Computed values

(001)Si/SiO₂ structure (model no. 3), Si atom (bonded to 3 Si at 2.38 to 2.40 Å; 0.0 Å from the defect's centre; 0.6 Å into the Si from the interface) at a Si dangling bond (backed by three Si) (charge -1; 0.6 Å into the Si from the interface) in a stack by HSE06 ΔSCF (remark: atoms' shifts narrowly missed their lab check; one small model of the interface; the frozen core made Si's shifts 12% too large in test molecules) -> Si 2p CLS vs. the average BE inside defect-free Si -1.42 eV
diamond cubic Si [Fd-3m], Bi on Si's site next to C on Si's site, charge -1, atom: Si with 3 Si at 2.31 to 2.34 Å and 1 Bi at 2.65 Å, 2.7 Å from the defect by PBEsol ΔSCF on r2SCAN geometries (remark: such values missed their lab check; one k-point can split like atoms by about 0.3 eV; the frozen core may make Si's shifts 10 to 20% too large) -> Si 2p core-electron binding energy shift (ΔCEBE) relative to the pristine lattice -0.45 eV
4H-SiC substrate with its polar faces covered by nitrided SiO₂, Si atom (bonded to 2 O at 1.61 to 1.66 Å, 1 N at 1.75 Å and 1 Si at 2.45 Å; 1.4 Å from the defect's centre; 1.3 Å into the amorphous SiO2 from the interface at the Si face (0001) of 4H-SiC) at an O vacancy (charge 0; 0.9 Å into the amorphous SiO2 from the interface at the Si face (0001) of 4H-SiC) in a stack by PBEsol ΔSCF on HSE06 geometries (remark: atoms' shifts narrowly missed their lab check; one small model of the interface; the frozen core made Si's shifts 12% too large in test molecules; includes this model's interface dipole) -> shift in the silicon 2p core-electron binding energy from its mean inside the pristine 4H-SiC 1.00 eV, initial-state contribution to the Si 2p core-level shift relative to the mean line position inside defect-free 4H-SiC 0.57 eV, Si 2p final-state shift with respect to the mean line in the interior of pristine 4H-SiC 0.43 eV